* AgAu2TaTe4 in P3m1, trigonal: r2SCAN+rVV10 E_form -0.02 eV atom⁻¹
* Pt3AgSn4 in P-3m1, trigonal: r2SCAN E_form -0.40 eV atom⁻¹
* KTlLa2Se4 in R-3m, rhombohedral: r2SCAN+rVV10 E_form -1.87 eV atom⁻¹
* Na2C13(BH4) in P3, trigonal: optB86b-vdW E_form -0.10 eV atom⁻¹
* Li2FeAlO4 in C2221, orthorhombic: r2SCANh E_form -2.46 eV atom⁻¹
* Ti10C9N in P4/m: r2SCAN E_form -1.09 eV atom⁻¹
* KBiO3 in Pnma, orthorhombic: BEEF-vdW E_form -1.12 eV atom⁻¹
* Y2(CN2)3 in R-3c, rhombohedral: r2SCAN E_form -0.93 eV atom⁻¹
* Sc2W5B7 in Cmcm, orthorhombic: r2SCAN E_form -0.51 eV atom⁻¹
* La3Rh2O7 in Cmc21, orthorhombic: r2SCAN E_form -2.58 eV atom⁻¹
* Mg5InBi4 in P-3m1: r2SCAN+rVV10 E_form -0.23 eV atom⁻¹
* CsCa3O in Amm2, orthorhombic: r2SCAN E_form -1.21 eV atom⁻¹